Computed values

ZrV2H4 (space group I41/a, no. 88); GGA-PBE; volumetric mass density 5.58 g/cm3; energy above the convex hull of competing phases 18 meV per atom; atomization energy per atom 4.05 eV per atom; D(EF) 0.55 per eV per atom
ordered NaMnSb0.5As0.5 (space group P4mm, no. 99); r2SCAN meta-GGA; calculated VBM–CBM gap 0.75 eV
InNbO3 (space group P1), no spin; r2SCAN meta-GGA; volumetric mass density 5.63 g/cm3; atomization energy per atom 5.77 eV per atom
Be28Al3C14N3 (space group Imm2, no. 44), compare: mixture; DFT-LDA; volume in the local-density approximation 6.99 A^3/atom; E_f (LDA) -0.443 eV per atom